Calculations on a (0001) slab of 4H-NbSe₂ (outermost layer Se, subsurface Nb, Se, Se, Nb, Se and Se) with r2SCAN+rVV10 yield a surface energy averaged over both terminations of 0.19 J m⁻², a cleavage energy per unit area of 23.7 meV Å⁻² and a mean tensile surface stress averaged over in-plane directions of 0.0 N/m.
With r2SCAN, we obtain for the (331) surface of Cs2B12H12 in Fm-3 (ending in H over half a plane of H, BH (out of B2H), H (out of BH), B (out of BH), B (out of B2H), B, CsH, half a plane of H, B, B, H and B, from the bulk band edges) an ionisation energy of 7.31 eV.
With r2SCAN, we obtain for a (100) slab of anti-bixbyite Zn₃N₂ (outermost layer a half layer of Zn, subsurface a half layer of N, a half layer of N, a half layer of N, a half layer of Zn and 2 Zn, from the bulk band edges) an ionisation energy of 4.17 eV.
With PBE0, we obtain for Al on Hf's site in HfO2 in Pca21 (remark: the host may rearrange around Al_Hf(+1)) a charge-state transition level (+1/0) referenced to the VBM of 0.86 eV.
Calculations on a (001) slab of scheelite SrWO₄ (outermost layer 2 O, subsurface SrW) with r2SCAN yield a surface energy σ of 0.55 J m⁻².
With r2SCAN, we obtain for the (010) surface of LuNiO3 in P21/c (ending in 2 O over Lu, from the bulk band edges) an ionisation energy of 5.73 eV.
Calculations on a native copper interstitial in tetragonal LiCuO in I4/mmm, No. 139 with r2SCAN with HSE06 band edges yield a luminescence band width at room temperature for capture of a hole by the defect with charge 0 of 0.28 eV.
With HSE06, we obtain for a native sodium interstitial in rhombohedral NaDySe₂ in R3̄m, No. 166 (remark: 4f levels left out) a charge-state transition level (+1/0) referenced to the VBM of 2.58 eV and a donor ionization energy (+1/0) of 0.04 eV.
With r2SCAN with HSE06 band edges, we obtain for substitutional germanium on the tantalum site in B-Ta₂O₅ (under the most favorable growth conditions for the defect) a formation energy (EF = Eg/2) of 1.03 eV.
Calculations on a (100) slab of orthorhombic KCN in Pmmn, No. 59 (outermost layer a half layer of KCN, subsurface KCN, from the bulk band edges) with r2SCAN yield a conduction band minimum below the vacuum level of 0.63 eV.
Calculations on Sn on In's site next to interstitial H in CuAu-I ordered InGaAs2 in P-4m2 (an ordered alloy) with HSE06 (remark: shallow levels aren't counted) yield a q_max (most positive stable charge) of 2 e and a lowest stable charge state of 0 e.
Calculations on a (103) slab of tetragonal Sc₄In₂O in I4/mmm, No. 139 (outermost layer a half layer of ScO, subsurface In) with r2SCAN yield a directionally averaged tensile surface stress of 0.3 N/m.
With r2SCAN, we obtain for a (0001) slab of glaserite K₃Na(SO₄)₂ (outermost layer a half layer of K, subsurface O) a position of filled surface states above the valence band edge of 0.13 eV and a directionally averaged tensile surface stress of 0.1 N/m.
With r2SCAN, we obtain for the (110) surface of Ta2MoO6 in C2/m (ending in O over O and Ta) a directionally averaged tensile surface stress of -0.1 N/m.
With r2SCAN, we obtain for a (101) slab of chalcopyrite CuAlSe₂ in I4̄2d, No. 122 (outermost layer Se, subsurface Al, Se and Al, from the bulk band edges) a conduction band minimum below the vacuum level of 3.89 eV.
With r2SCAN with HSE06 band edges, we obtain for antisite nitrogen on the silicon sublattice in chalcopyrite BeSiN₂ a no. of unpaired e⁻ (charge +1) of 0.00, a no. of unpaired e⁻ (charge 0) of 1 and a no. of unpaired e⁻ (charge -1) of 0.00.
With r2SCAN, we obtain for a (001) slab of orthorhombic Ba₂VN₃ in Cmce, No. 64 (outermost layer N, subsurface Ba) a surface energy σ of 0.79 J m⁻².
Calculations on Sb on Sn's site next to Sb on Sn's site in rutile SnO2 in P42/mnm with HSE06 yield an E_bind (Fermi energy at the valence band edge, positive if bound) of -0.37 eV, an E_bind (Fermi energy at mid-gap, positive if bound) of -0.37 eV, an E_bind (Fermi energy at the conduction band edge, positive if bound) of -0.37 eV and an E_bind (neutral pair from neutral constituents, positive if bound) of -0.37 eV.
With r2SCAN+rVV10 with HSE06 band edges, we obtain for the aluminum vacancy in cubic GaAl₃Sb₄ in P4̄3m, No. 215 a ZPL (h⁺ capture at q = -2) of 0.57 eV, a relaxation energy for hole capture in charge state -2 of 0.09 eV, a ⟨ħω⟩ (h⁺ capture, initial q = -2) of 20 meV, a lower bound on the Huang–Rhys factor S for hole capture in charge state -2 of 4.6, a classical nonradiative hole-trapping barrier (defect charge -2 before capture) of 0.62 eV and an Eem (radiative h⁺ capture, initial charge -2) of 0.48 eV.
With r2SCAN, we obtain for the neutral oxygen vacancy in normal spinel Mg₂SnO₄ (O-rich limit) a defect formation energy (no ionic relaxation) of 4.72 eV and a change in total magnetic moment of 0.0 Bohr magnetons.
Calculations on the complex formed by substitutional carbon on the aluminum site and substitutional carbon on the oxygen site in alpha-Al₂O₃ in R3̄c, No. 167 with r2SCAN (remark: the host may rearrange around C_Al–C_O(+4); a level of C_Al–C_O may be missing) yield a charge-state transition level (+4/+3) referenced to the VBM of 0.56 eV.
With HSE06, we obtain for the complex formed by antisite silicon on the carbon sublattice and the carbon vacancy in 4H-SiC in P6₃mc, No. 186 (remark: Si_C–v_C(-2) can rearrange into a lower defect; Si_C–v_C can rearrange into a lower defect) an E_bind (Si(C)⁰ + V(C)⁻² -> (Si(C)-V(C))⁻², positive if bound) of 1.17 eV.
With HSE06, we obtain for the complex formed by substitutional carbon on the arsenic site and the gallium vacancy in ZB GaAs (remark: C_As–v_Ga can rearrange into a lower defect) a total magnetisation (charge state -1) of 1 Bohr magnetons, a total magnetisation (charge state -2) of 2 Bohr magnetons and a total magnetisation (charge state -3) of 1 Bohr magnetons.
Calculations on a (101) slab of tetragonal HfTi₂Pt₄Sb₄ in I4̄2m, No. 121 (outermost layer a half layer of Sb, subsurface Pt, from the bulk band edges) with HSE06 yield an ionisation energy of 5.01 eV.